DFT results

Compound & Space group & Functional & Wire-grid polarizer extinction ratio at 365 nm [dB] & Pass-axis transmittance of the wire grid at 365 nm [%] \\
\hline
Tm$_6$BiO$_{12}$ & R$\bar{3}$ & Meep, on r2SCAN & 2.8 & 87 \\